r2SCAN meta-GGA gives a (10-10)-oriented surface of Nb2Co3Sn (P63/mmc, #194) (4.3 Å film) (remark: doubtful) a spin polarization near the Fermi level of -31.03 %.
HSE06 hybrid DFT gives a (111)-oriented surface of Fe3As (Pm-3m, #221) (4.1 Å film) (remark: doubtful) a spin polarization near the Fermi level of -37.92 %.
HSE06 hybrid DFT gives a Mn-for-Al substitution in B8 AlAs (1 in 18) a spin polarization near the Fermi level of 21.40 %, a net magnetic moment of the simulation cell (spin only) of 3.613 μB and a largest atomic spin magnetic moment of 4.121 μB.
DFT (PBEsol) gives the (100) surface of DyNiSb2 (P4/nmm) (4.3 Å film) a spin polarization near the Fermi level of -77.99 % and a largest atomic spin magnetic moment of 4.564 μB.
r2SCAN meta-GGA gives an O-for-F substitution in SrMoF6 (Fm-3m, #225) (1 in 24) a spin polarization near the Fermi level of 99.99 %, a net magnetic moment of the simulation cell (spin only) of 7 μB and a largest atomic spin magnetic moment of 1.263 μB.
r2SCAN+rVV10 predicts that a Mn-for-Na substitution in Na4TcO5 (I4, #79) (1 in 12) has a spin polarization near the Fermi level of 98.41 %, a net magnetic moment of the simulation cell (spin only) of 1 μB and a largest atomic spin magnetic moment of 3.342 μB.
DFT-LDA gives Mn substituting for Sc in ScAl2Si2 (P-3m1) (16.7% Mn) a spin polarization near the Fermi level of -5.30 %, a net magnetic moment of the simulation cell (spin only) of 3.954 μB and a largest atomic spin magnetic moment of 3.460 μB.
r2SCAN meta-GGA gives a (001)-oriented surface of CoCu8 (I4/mmm, #139) (5.3 Å film) a spin polarization near the Fermi level of -8.15 % and a largest atomic spin magnetic moment of 1.930 μB.
DFT (PBEsol) predicts that a (100)-oriented surface of Ni4ZnO5 (C2/m, #12) (8.5 Å film) (remark: not the ground state; doubtful) has a spin polarization near the Fermi level of -16.21 % and a largest atomic spin magnetic moment of 1.018 μB.
DFT (PBEsol) gives a (110)-oriented surface of DyAg2In (Fm-3m, #225) (4.9 Å film) a spin polarization near the Fermi level of -77.93 % and a largest atomic spin magnetic moment of 4.507 μB.
r2SCAN meta-GGA gives a neutral F vacancy in Ag2IrF6 (P-31m) (27-atom cell) a spin polarization near the Fermi level of -70.47 %, a net magnetic moment of the simulation cell (spin only) of 2 μB and a largest atomic spin magnetic moment of 0.456 μB.
r2SCAN meta-GGA predicts that a Fe-for-Mg substitution in güggenite (MgCu2O3) (1 in 8) has a spin polarization near the Fermi level of -25.57 %, a net magnetic moment of the simulation cell (spin only) of 1.962 μB and a largest atomic spin magnetic moment of 3.946 μB.
DFT (PBEsol) gives a (001) film of FeCoNi (about 11 Å thick (on the ordered crystal's own axes), with Mn for the outermost Fe) (remark: doubtful) a spin polarization near the Fermi level of -65.18 %.
DFT (PBEsol) gives a Co-for-vanadium substitution in α-Cu3V2O8 (1 in 4) (remark: doubtful: the cells may be in different spin or electronic states, so their differences needn't come from the stated change) a spin polarization near the Fermi level of -4.05 % and a net magnetic moment of the simulation cell (spin only) of 1.337 μB.
DFT (PBEsol) predicts that a (100)-oriented surface of Ti2NiZn5 (I4/mmm, #139) (3.8 Å film) (remark: doubtful) has a spin polarization near the Fermi level of 0.11 %.
rMS-RPBEl predicts that an As-for-Se substitution (next to 1 Hf and 2 Ti) in a sheet of Hf2Ti2VSe10 (5% As) (remark: doubtful: the cells may differ in a second way, such as a distortion that only some of them made, so their differences needn't come from the stated change) has a spin polarization near the Fermi level of 39.46 %, a net magnetic moment of the simulation cell (spin only) of 1.815 μB and a largest atomic spin magnetic moment of 1.242 μB.
MS0 gives a substitutional Mo impurity in diamond cubic Sn (1 in 32) (remark: doubtful) a spin polarization near the Fermi level of 19.35 %.
r2SCAN meta-GGA gives a (110)-oriented surface of CoPt3Cu2 (Pmm2, #25) (4.3 Å film) (remark: doubtful) a spin polarization near the Fermi level of -27.03 %.
DFT (PBEsol) gives a (10-10)-oriented surface of C14 Laves phase Mg2Eu (10.8 Å film) a spin polarization near the Fermi level of 30.83 % and a largest atomic spin magnetic moment of 7.113 μB.
r2SCAN+rVV10 predicts that neutral antisite Fe on the Mn sublattice (next to 2 Cr, 4 Fe and 6 Mn) in CrMn5Fe2 (I4/mmm, #139) (32-atom cell) (remark: doubtful) has a spin polarization near the Fermi level of -36.11 %, a net magnetic moment of the simulation cell (spin only) of 73 μB and a largest atomic spin magnetic moment of 3.587 μB.
HSE06 hybrid DFT gives a (010)-oriented surface of MnB4 (Pnnm, #58) (16.0 Å film) (remark: doubtful) a spin polarization near the Fermi level of 5.72 %.
r2SCAN meta-GGA predicts that Y2Co4Si3P (P4mm) (remark: doubtful: the average over energy may be far from the value at the Fermi level itself, and can even change the other way) has a spin polarization near the Fermi level of 12.62 %.
WC gives a neutral Co-site vacancy (site 7 of 7) in V3Co13 (Amm2, #38) (32-atom cell) (remark: doubtful: the average over energy may be far from the value at the Fermi level itself, and can even change the other way) a spin polarization near the Fermi level of -29.21 %.
SOGGA predicts that Ba3Hf2VO9 (P-3m1) has a spin polarization near the Fermi level of 95.27 % and a largest atomic spin magnetic moment of 0.916 μB.